Computed values

The (01-12) surface of CePa2O7 (R-3m) was studied in DFT (r2SCAN), where its ionization potential (IP) equals 6.84 eV.
The (100) face of monoclinic Ge2TeS (P21/m) was studied in DFT (r2SCAN), where its ionization potential (IP) equals 4.69 eV.
Within DFT (r2SCAN), the (010) face of monoclinic aluminum selenide (Cc) is found to have an ionization potential (IP) of 5.95 eV.
Within DFT (r2SCAN), the (010) face of orthorhombic bismuth niobate (Pnna) is found to have an ionization potential (IP) of 5.57 eV.
The (0001) surface of Ge3As2Te6 (R-3m) was studied in r²SCAN+rVV10, where its ionization potential (IP) equals 4.61 eV.
The (111) face of orthorhombic Li2B2Se5 (Cmcm) was studied in r²SCAN+rVV10, where its ionization potential (IP) equals 5.61 eV.
Within r²SCAN+U, the (103) surface of Ca2MnF6 (I4/mmm) is found to have an ionization potential (IP) of 6.83 eV.
The (112) face of CuAu-I-type Ga2SbAs was studied in r²SCAN+rVV10, where its ionization potential (IP) equals 4.86 eV.
Within DFT (r2SCAN), the (111) surface of RbMoO2(AsO4) (Fddd) is found to have an ionization potential (IP) of 7.14 eV.
Within DFT (r2SCAN), the (110) surface of Ca4Al6O12S (I-43m) is found to have an ionization potential (IP) of 4.10 eV.
The (001) face of orthorhombic Zr3Sr4O10 (Pbca) was studied in DFT (r2SCAN), where its ionization potential (IP) equals 4.38 eV.
The (010) face of orthorhombic Ga3In2As3S3 (Pmm2) was studied in r²SCAN+rVV10, where its ionization potential (IP) equals 6.01 eV.